First-principles data

According to GGA-PBEsol, a kink in the step along [011] on the (100) surface of Ir (Fm-3m) (unreconstructed, from the vicinal (29 -5 3) surface with kinks 10.8 Å apart and terraces 9.8 Å wide) (remark: the same calculation in r2SCAN+rVV10 missed its lab check) has a kink formation energy of 302 meV, a mean distance between thermal kinks (estimated at 25 °C for independent kinks) of 17000 nm, a mean distance between thermal kinks (estimated at 200 °C for independent kinks) of 220 nm and a mean distance between thermal kinks (estimated at 400 °C for independent kinks) of 25 nm. According to RPBE on rescaled PBEsol geometries, a step-edge kink (close-packed B step with triangular microfacets) on the (111) facet of cubic nickel (Fm-3m) (modeled as a stepped and kinked (9 11 5) surface, not reconstructed, inter-kink distance = 6.1 Å, terrace width = 7.1 Å) (remark: the same calculation in r2SCAN+rVV10 missed its lab check) has a kink formation energy of 192 meV, a mean distance between thermal kinks (estimated at 25 °C for independent kinks) of 210 nm, a mean distance between thermal kinks (estimated at 200 °C for independent kinks) of 14 nm and a mean distance between thermal kinks (estimated at 400 °C for independent kinks) of 3.6 nm. At the GGA-PBEsol level, a step kink (step edge ∥ [1-11]) on the (110) surface of cubic nickel monoaluminide (Pm-3m) (non-reconstructed vicinal (10 7 -2), kinks 11.6 Å apart, terraces 8.5 Å wide, Al-rich kink (ΔN_Al = +0.5 vs. crystal plus terraces)) (remark: not checked against measurements; not converged with the slab's thickness or the k-mesh; negative in at least one functional, perhaps from numerical error or the kinks' interaction; depends on the convention for the step's length, here its perpendicular projection) shows a kink formation energy (chemical potentials midway between the pure elements' limits) of 66 meV.